[transition-state theory on rev-vdW-DF2//r²SCAN+rVV10] amorphous Si3N4 with 4.3×10¹⁴ cm⁻² NH2 and 4.3×10¹⁴ cm⁻² NH, Mo(CO)6 adsorbed on a full inhibitor layer of HCOOH (bound by HCOOH + NH2* → CHO2* + NH3; 4.3 per nm²), less one molecule per cell,, 1.16 nm² cell (remark: not checked against measurements; one patch of a glass that a learned potential made; the slab has a lower form; with estimated vibrations): Arrhenius activation energy of molecular desorption (250 °C) = 0.43 eV, log10 of the rate constant of molecular desorption in s⁻¹ (150 °C) = 11.3, log10 of the rate constant of molecular desorption in s⁻¹ (250 °C) = 12.3, log10 of the rate constant of molecular desorption in s⁻¹ (350 °C) = 12.9